DFT results

When an O atom (in CH3O3S; bonded to S; accepting an H bond from O; one of 2 alike) of the adsorbed product of the step OH* + MeSO3H → O3SMe* + H2O on rutile SnO$_2$(110) hydroxylated to 4.7 terminal OH and 4.7 bridging OH per nm² (coverage 0.78 per nm²) is calculated with r2SCAN+rVV10 (remark: the product may have lower forms), the bond length d(O-S) is 1.44 Å, the H-to-acceptor distance in the hydrogen bond received from oxygen is 1.82 Å and the vertical distance above the highest heavy atom of the adsorbate-free surface is 1.9 Å.
When vanadium incorporated on the Ta sublattice in Ta$_3$N$_5$ [#63] (on the 8f site with 6 N neighbours at a mean 2.09 Å) is calculated with r2SCAN with HSE06 band edges (remark: such peaks were too low in GaN; this method missed its lab check on levels), the luminescence band maximum for radiative capture of an electron by the defect with charge +4 is 0.75 eV.
When a (0001) slab in vacuum with 7 cation layers cleaved from bulk wurtzite GaN (space group P6_3mc) (2×2 cell, with 3 × (OH⁻ added on the positive face and H⁺ added on the negative face), doped with 1 Y for Ga per 35 Å² cell, dopants in the outermost cation layer at the polarization's negative face) is calculated with r2SCAN+rVV10 (remark: not checked against measurements), the average effective coordination number (ECN) of yttrium atoms is 3.9, the average nearest-neighbor bond length of Y is 2.146 Å, the avg. Y partial charge (Bader) is 1.99 e and the mean change in the vectors of bonds distant from the dopant sites is 0.00 Å.
When Al incorporated on the Si sublattice in zircon (ZrSiO$_4$) (net spin 1 μB at charge 0 and 0 μB at charge -1) is calculated with HSE06 hybrid DFT (remark: the same atoms are lower as another defect; from an extrapolated curve; such values missed their lab check), the E(q = 0, R$_{eq}$ of q = -1) − E(q = 0, R$_{eq}$ of q = 0) is 1.07 eV and the Huang–Rhys factor S for relaxation in charge state 0 from the geometry of charge state -1 is 25.
We ran TASK on N replacing O near the interface of an amorphous HfO$_2$ layer on amorphous InGaZn$_4$O$_7$ (0.7 Å into the amorphous HfO2 from interface 2, at a site bonded to 3 Hf) (remark: one site in one model; a metastable level in HSE06; not converged with the cell's size; the same calculation in HSE06 missed its lab check) and found that its thermodynamic transition level ε(+1/0) relative to the valence band maximum of amorphous InGaZn$_4$O$_7$ is 1.49 eV.
We ran rev-vdW-DF2 on the band of the Si-O stretch of O bonded to Hf and Si (mixed with the bend of OH bonded to Hf and Si; one mode per cell) at the reacting site after the step O-HfCl2(OH)* + H2O → O-HfCl(OH)2* + HCl (earlier: HfCl4 binds at O-H and loses Cl as HCl, then H2O replaces the grafted group's Cl with OH, releasing HCl) on α-cristobalite SiO$_2$(101) with a single-silanol density of 4.9 nm⁻² (1.6 nm² cell) (remark: such values missed their lab check in r2SCAN+rVV10; the product may have lower forms) and found that its vibrational frequency in the harmonic approximation is 991 cm⁻¹.
We ran RPBE//rev-vdW-DF2 on the surface reaction Si$_2$Cl$_6$(a) → 2 SiCl$_3$(a) on Si-terminated NiSi$_2$ (111) precovered with 7.8 Cl per square nanometre (1.15 nm² cell) (remark: only an estimate, as no saddle converged; the clean surface's value is doubtful; it binds differently on the clean surface) and found that its transition-state destabilisation relative to the clean surface, both energies referenced to the gas (positive = less stable) is 0.96 eV.
We ran HISS on the C-H pair (C$_{Si}$–H$_{i}$) in zinc blende SiGe (an ordered alloy, net spin 1 μB at charge 0 and 0 μB at charge -1, in a metastable form at charge -1) (remark: the same atoms are lower as another defect; this method missed its lab check) and found that its ε(0/1-) − E$_v$ is 1.15 eV and its E$_c$ − ε(0/1-) is 0.20 eV.
We ran RPBE on rescaled r2SCAN geometries on B trapped at a vacancy of Ru in Ru$_2$Al$_3$ [#139] (B next to 4 Ru and 1 Al, one Al atom moved from its own site to a site of Ru, including the vacancy's formation, B taken from α-rhombohedral B, removed Ru referred to the pure element) (remark: not checked against measurements) and found that its solution energy without ZPE correction is 2.17 eV.
When an O atom (bonded to 4 In; 3.19 Å from the defect) at an O vacancy (charge 0; the missing O was bonded to 3 In; nearest metals In at 1.7 Å, In at 1.8 Å, In at 2.1 Å, In at 3.5 Å and In at 3.8 Å) in a-In-Zn-O (cation ratio In:Zn = 5:1) is calculated with HSE06 on r2SCAN geometries (remark: such values missed their lab check; a learned potential made the glass; it may ionize in a larger cell), the electric quadrupole coupling constant C_Q of the O-17 nucleus is 2.07 MHz.
When an O atom (bonded to 3 Al at 1.81 to 1.95 Å; 2.0 Å from the defect's centre; 3.0 Å into the amorphous Al2O3 from the interface) at an O vacancy (charge +2; 3.7 Å into the amorphous Al2O3 from the interface) in a stack of amorphous SiO$_2$ with an amorphous Al$_2$O$_3$ overlayer is calculated with HSE06 ΔSCF (remark: atoms' shifts narrowly missed their lab check; one small model of the interface; includes a wider rearrangement of the stack), the O 1s core-level shift (CLS) referenced to the same atom in the defect-free cell is 1.40 eV.
When the reaction AlCl₃* → AlCl₂* + Cl* on Al/Ni-terminated NiAl(110) precovered with 3.0 (EtCp) per nm² (1.64 nm² of surface per periodic cell) is calculated with rev-vdW-DF2 (remark: this method missed its lab check on clean surfaces' barriers), the activation barrier relative to the adsorbed reactant is 0.53 eV.
We ran HSE06 hybrid DFT on Be on Ga's site in luzonite Ga3AlAs4 [P-43m] (an ordered alloy, with the pure elements as reservoirs) (remark: not checked against measurements) and found that its formation energy for E$_F$ in the middle of the band gap is 0.36 eV, its most stable charge state with the Fermi level at midgap is -1 e and its defect formation energy of the -1 charge state for E$_F$ at the valence band edge is 1.19 eV.
We ran PBEsol on HSE06 geometries on C on O's site next to S on O's site in monoclinic HfO2 [P21/c] (charge +1, spin 1/2, on the O site with 3 Hf at a mean 2.08 Å and the O site with 3 Hf at a mean 2.08 Å, about C1 symmetry, nucleus: Hf with 6 O at 2.04 to 2.29 Å and 1 S at 2.62 Å, 3.44 Å from the atom with the most spin) (remark: the isotropic part lacks core polarization) and found that its ¹⁷⁷Hf Fermi contact hyperfine interaction is 40.0 MHz and its axial part (A∥ − A$_{iso}$)/2 of the ¹⁷⁷Hf hyperfine tensor is 5.10 MHz.
When a C atom (bonded to 2 O and C) of intact adsorbed EtCOOH on hydroxylated monoclinic ZrO$_2$(-111) surface (4.5 bridging OH/nm²) (coverage 0.75 per nm²) is calculated with r2SCAN+rVV10 (remark: at best metastable, as a reacted form is lower; a bond of the surface opens), the min. C-O bond distance is 1.25 Å, the distance from C to its farthest bonded O neighbor is 1.28 Å, the d_C-C is 1.50 Å and the vertical distance above the highest heavy atom of the adsorbate-free surface is 1.6 Å.
We ran RPBE//r2SCAN+rVV10 on the reaction CH3* + H* → CH4(g) (recombinative desorption) at the two atoms of one dimer (Ge-CH3 and Sn-H) on 2×1-reconstructed Ge(001), otherwise H-terminated (2.56 nm² cell) (remark: r2SCAN+rVV10 missed its lab check on barriers; the surface rearranged as it relaxed) and found that its E$_a$ is 1.82 eV and its reverse barrier height with respect to the products in their adsorbed state is 1.70 eV.